1. Ga1 Hf4 Sb2 Zr2 (space group Amm2): rSCAN (remark: doubtful: it includes the strain energy of another functional's geometry) energy relative to the composition-weighted average of Hf₆GaSb₂ and Zr₆GaSb₂ in their P-62m forms -31.54 meV per atom